| crystal | case | functional | remark | nuclear quadrupole coupling constant C_Q of ⁶⁷Zn [MHz] |
|---|---|---|---|---|
| amorphous InGaZnO4 | Zn atom (bonded to 4 O; 3.27 Å from the defect) at an O vacancy (charge +2; the missing O was bonded to 1 In and 3 Zn; nearest metals Zn at 2.2 Å, In at 2.2 Å, Zn at 2.4 Å, Zn at 2.5 Å and Zn at 3.3 Å) | LAK on r²SCAN geometries | such values missed their lab check; a learned potential made the glass | 10.3 |